| compound | symmetry | experimental value | functional | result |
|---|---|---|---|---|
| HfSi5N8 | Pm | - | GGA-PBEsol | ρ 4.475 g/cm³; average nearest-neighbor distance ⟨d_NN⟩ 1.752 angstrom; lattice parameter a 7.773 angstrom; lattice constant b 2.986 angstrom; cell length c 7.806 angstrom; β angle of the conventional unit cell 118.0 degrees |
| BiAgS2 | I41/amd | BiAgS2 (matildite, P-3m1): density = 6.9 g/cm³ (specific gravity of mineral) | GGA-PBEsol | ρ 7.377 g/cm³; average nearest-neighbor distance ⟨d_NN⟩ 2.767 angstrom; lattice parameter a 5.542 angstrom; cell length c 11.17 angstrom; min. NN distance for Bi 2.771 angstrom |